First-principles data

## gas-phase dissociation InMeCl → InMe + Cl
PBE0-D3(BJ)//ωB97X-D3(BJ) results
remark: not checked against measurements
bond dissociation energy at 0 K: 2.84 eV

## the gas-phase dissociation SiCl2(C2H4) → SiCl2 + C2H4
r2SCAN-D4//ωB97X-D3(BJ) results
remark: not checked against measurements
bond dissociation energy at 0 K: 1.17 eV

## reaction Ir(OH)(g) → Ir(g) + OH(g)
PBE0-D3(BJ)//ωB97X-D3(BJ) results
remark: not checked against measurements
bond dissociation energy at 0 K: 3.22 eV

## gas-phase dissociation Sn(OH)(dmap) → Sn(dmap) + OH, dmap: 1-dimethylamino-2-propoxo
B2GP-PLYP-D3(BJ)//ωB97X-D3(BJ) results
remark: not checked against measurements
bond dissociation energy at 0 K: 4.14 eV